## SeY2 (space group Cmcm), (011) surface
r2SCAN meta-GGA results
surface energy: 0.99 J/m2

## N3Sc2Ti2 (space group C2/m), (101) surface
r2SCAN meta-GGA results
surface energy: 1.44 J/m2

## KScGe2O6 (space group C2/c), (100) surface
r2SCAN meta-GGA results
remark: perhaps lowered by a distortion
surface energy: 0.93 J/m2

## HfTaW3Zr (space group R3m), (20-25) surface
r2SCAN meta-GGA results
surface energy: 3.15 J/m2

## Sc2GaS (space group Cmcm), (010) surface
r2SCAN+rVV10 results
surface energy: 0.92 J/m2

## GaOs (space group Pm-3m), (210) surface
r2SCAN meta-GGA results
surface energy: 2.02 J/m2

## In3Te2 (space group R-3m), (01-12) surface
r2SCAN+rVV10 results
surface energy: 0.44 J/m2

## Ga3KMg5 (space group Cmcm), (010) surface
r2SCAN meta-GGA results
surface energy: 0.54 J/m2

## AlGa3Mg3 (space group Imm2), (017) surface
r2SCAN meta-GGA results
surface energy: 0.72 J/m2

## CoLa3Zn (space group P2_1/m), (102) surface
r2SCAN meta-GGA results
surface energy: 0.80 J/m2

## ytterbium(II) bromide (space group Pnnm), (100) surface
r2SCAN meta-GGA results
surface energy: 0.28 J/m2

## Bi2Gd6Ru (space group P-62m), (11-20) surface
r2SCAN meta-GGA results
surface energy: 0.84 J/m2

## As2F2OSr2Ti2 (space group I4/mmm), (105) surface
r2SCAN meta-GGA results
surface energy: 0.88 J/m2

## orthorhombic palladium monogermanide, (011) surface
DFT (PBEsol) results
surface energy: 1.12 J/m2

## Au3In4K (space group P4/mmm), (001) surface
r2SCAN+rVV10 results
surface energy: 0.69 J/m2

## MgSe4Sm2 (space group Fd-3m), (100) surface
r2SCAN meta-GGA results
remark: may be polar
surface energy: 0.67 J/m2

## BaMnTe2 (space group Pnma), (101) surface
r2SCAN+rVV10 results
surface energy: 0.43 J/m2

## cubic Sr2Si (space group Fm-3m), (111) surface
r2SCAN meta-GGA results
surface energy: 0.45 J/m2

## V2Sb24O41 (space group P222), (101) surface
r2SCAN meta-GGA results
remark: perhaps lowered by a distortion
surface energy: 0.33 J/m2

## AgCu2PS4 (space group Pmn2_1), (110) surface
r2SCAN meta-GGA results
surface energy: 0.23 J/m2

## CrGe2NaO6 pyroxene, (110) surface
r2SCAN+U results
surface energy: 1.03 J/m2

## barium trimolybdate (space group P2_1/c), (101) surface
r2SCAN meta-GGA results
surface energy: 0.35 J/m2

## DyCd2 (space group P6/mmm), (10-12) surface
r2SCAN meta-GGA results
surface energy: 1.04 J/m2

## IPr3S8Si2 (space group C2/c), (100) surface
r2SCAN+rVV10 results
surface energy: 0.57 J/m2